transition-state theory on rev-vdW-DF2//r2SCAN+rVV10 (no better than guessing on published processes) gives the initial uptake of MoCl5 with no inhibitor on bare TiC(100) versus amorphous SiO2 with 4.1 OH per nm² (precursor at 10 Pa) (remark: this method missed its lab check on sticking probabilities; first steps on ideal surfaces, not a film's selectivity; one patch of a glass that a learned potential made; the slab has a lower form; this approach missed its lab check on selectivity; uptake on SiO2 may be too low; uptake on TiC(100) may be too high) a base-10 logarithm of the TiC(100)-to-SiO2 uptake rate ratio at 250 °C of 2, a base-10 logarithm of the TiC(100)-to-SiO2 uptake rate ratio at 400 °C of 2.5 and a base-10 logarithm of the TiC(100)-to-SiO2 uptake rate ratio at 550 °C of 2.8.